Calculations on O-site F (F(O)) (4-fold site) in Cu3FeO6 (Cmmm, no. 65) (sublattice concentration 1/18) with vdW-DF-cx (remark: not the ground state; doubtful: it includes the strain energy of another functional's geometry) yield a substitution energy E_sub of -1.14 eV.

With PBEsol, we obtain for Ge substituting for V in B2 VRu (Pm-3m) (1 in 16) a substitution energy E_sub of -0.88 eV.

Calculations on K substituting for Rb in Rb2ZrBr6 (I4/m) (1 in 8) with r2SCAN yield a substitution energy E_sub of 0.20 eV.

Calculations on Sc-site Hf (Hf(Sc)) in ordered Sc0.5In0.25Al0.25N (Cmmm, no. 65) (sublattice concentration 1/8) with mBEEF (remark: doubtful: it includes the strain energy of another functional's geometry) yield a substitution energy E_sub of 0.66 eV.

Calculations on Sb substituting for In in wolframite-type InVO4 (P2/c) (1 in 4) with r2SCAN yield a substitution energy E_sub of 1.64 eV.

With LDA, we obtain for Ru-site Sn (Sn(Ru)) in B20 GeRu (P213, no. 198) (sublattice concentration 1/16) (remark: doubtful: it includes the strain energy of another functional's geometry) a substitution energy E_sub of 2.26 eV.

Calculations on Ir-site Mo (Mo(Ir)) in Cr3Ir (Pm-3n, no. 223) (sublattice concentration 1/8) with rev-vdW-DF2 (remark: doubtful: it includes the strain energy of another functional's geometry) yield a substitution energy E_sub of 0.86 eV.

Calculations on As substituting for S in Mg4STe3 (Pmn21) (1 in 4) with PBEsol yield a substitution energy E_sub of 3.18 eV.

With PBEsol, we obtain for In substituting for Sn (site 1 of 6) in Sn3Ge2 (C2) (1 in 18) a substitution energy E_sub of 0.26 eV.

With PET-OMat-S+D3(BJ) (machine-learned potential), we obtain for Ge-site B (B(Ge)) (site 2 of 2) in ordered Sn0.25Ge0.75O2 (C2, no. 5) (sublattice concentration 1/6) a substitution energy E_sub of 0.45 eV.

With HSE06, we obtain for As-site Cl (Cl(As)) in zinc-blende AsIn (sublattice concentration 1/16) (remark: doubtful: it includes the strain energy of another functional's geometry) a substitution energy E_sub of 1.49 eV.

With PET-OMAD-S (machine-learned potential), we obtain for Si-site In (In(Si)) (site 7 of 10) in Ge3Si10Sn (R3m, no. 160) (sublattice concentration 1/30) a substitution energy E_sub of 0.86 eV.

Calculations on S-site B (B(S)) (next to 1 Ca and 3 Mo) in Chevrel phase CaMo6S8 (sublattice concentration 1/16) with r2SCAN yield a substitution energy E_sub of 4.00 eV.

Calculations on S-site Se (Se(S)) (5-fold site) in In3S4 (P-1, no. 2) (sublattice concentration 1/20) with PET-OMat-S (machine-learned potential) yield a substitution energy E_sub of 0.03 eV.

Calculations on Nb-site Re (Re(Nb)) in KNbO3 (Amm2, no. 38) (sublattice concentration 1/6) with HSE06 (remark: doubtful: it includes the strain energy of another functional's geometry) yield a substitution energy E_sub of 5.72 eV.

Calculations on Ti-site Pd (Pd(Ti)) in ordered Hf0.5Ti0.5O2 (Pnc2, no. 30) (sublattice concentration 1/4) with PET-OMat-S (machine-learned potential) yield a substitution energy E_sub of 8.48 eV.